Calculated properties

## ferroelectric LiTaO3 (space group R3c), Hg substituting for Li, 1 in 14
HSE06@PBE results
calculated largest spacing between adjacent energy levels near the Fermi level: 3.874 eV
calculated HOMO-LUMO energy gap ΔEHL: 1.231 eV
M_tot per cell: 1 Bohr magnetons
highest spin magnetic moment among all atomic sites: 0.359 Bohr magnetons
experimental value: undoped LiTaO3 (R3c): band gap 4.7 eV